Within GGA-PBE, Sc₃In₂N₅ [R3̄m] (remark: doubtful: it includes the strain energy of another functional's geometry) is found to have a ΔE_f of -1.00 eV atom⁻¹.
Within GGA-PBE, the (111) surface of fluorite-type lutetium dihydride [Fm3̄m] (thickness t = 14.5 Å) is found to have an electron work function of 2.98 eV.
In₄Al₂P₃As₃ [Cm] was studied in DFT-LDA, where its average electron effective mass equals 0.06 m_0.
F substituting for O in Al6O [R-3m] (1 in 4) was studied in DFT-LDA (remark: doubtful: it includes the strain energy of another functional's geometry), where its energy of substitution equals 1.55 eV.
Sb substituting for Ge in GeSi3C3Sn [P3m1] (1 in 4) was studied in RPBE, where its mean density of states in a window of roughly ±0.4 eV centred on E_F equals 0.198 states/eV per atom.
The (110) surface of Ba₂YTaO₆ (barium yttrium tantalate) [Fm3̄m] (thickness t = 8.9 Å) was studied in r2SCAN meta-GGA, where its E_vac − E_CBM equals 2.79 eV.
PdNiGeSi [Pmn2₁] was studied in PW91, where its mean density of states in a window of roughly ±0.2 eV centred on E_F equals 0.275 states/eV per atom.
The (11-20) surface of MoSi3C4 [P3m1] (4.6 Å film) was studied in r2SCAN meta-GGA, where its E_vac − E_VBM equals 5.18 eV.
The Sn_Ge defect (6-fold site) in ZrGe₃Si₂N₈ [Imm2] (1 out of 6) was studied in DFT-LDA, where its theoretical widest band gap in the vicinity of the Fermi level equals 1.614 eV and its theoretical energy separation between the highest filled and lowest empty states equals 1.614 eV.
Within GGA-PBEsol, WRuO₄ [Cmmm] is found to have a V/N of 10.7 Å^3/atom.
Sn₃Ge₃Si₂ [Fmm2] was studied in GGA-PBEsol, where its V/N equals 26.2 Å^3/atom.
The neutral Va_Si defect in YTiSi [P4/nmm] (24 atoms/cell) was studied in r2SCAN meta-GGA, where its mean density of states in a window of roughly ±0.4 eV centred on E_F equals 0.642 states/eV per atom, its spin polarisation near the Fermi level equals -6.66 % and its largest atomic spin magnetic moment equals 0.766 μ_B.
Cr₃Si (trichromium silicide) [Fm3̄m] was studied in GGA-PBEsol, where its mean density of states in a window of roughly ±0.2 eV centred on E_F equals 0.844 states/eV per atom, its avg. Fermi velocity v_F equals 2.963 10⁵ m/s, its spin polarisation near the Fermi level equals -2.30 % and its largest atomic spin magnetic moment equals 0.631 μ_B.
Within PBE+D3(BJ), a neutral Cd vacancy (next to 2 S and 2 Te) in Cd2Zn2S3Te [Pmm2] (32-atom cell, from the pure elements) (remark: doubtful: it includes the strain energy of another functional's geometry) is found to have a formation enthalpy of 1.87 eV.
The (001) surface of rock-salt ScSe [Fm-3m] (10.9 Å film) was studied in GGA-PBE, where its electron work function equals 3.26 eV.
Within GGA-PBE, LaSi₂TaO₈ [I4̄m2] is found to have a bulk modulus of 178 GPa.